Task: estimate the HSE06-D3(BJ)//r²SCAN+rVV10 result for the reaction Zr* + 4 F* + Zn(C2H5)2(g) → Zr vacancy + ZrF3(C2H5)(g) + ZnF(C2H5)(g) at a top Zr atom (originally bonded to 6 F) on glassy ZrF4 (simulation cell with a 1.39 nm² cross-section parallel to the surface) (remark: r2SCAN+rVV10 missed its lab check on which materials etch; one site of one small amorphous model).
Answer: ΔE_overall per atom removed 3.84 eV

Q: What does HSE06-D3(BJ)//r²SCAN+rVV10 give for the etch reaction ScF3(s) + Hdmae(g) → ScF2(dmae)(g) + HF(g) (dmae = 2-dimethylaminoethoxide) of ScF3 bulk phase (space group Pm-3m) (remark: only r2SCAN+rVV10 has a lab check's verdict)?
A: The ΔE_overall per atom removed is 3.22 eV.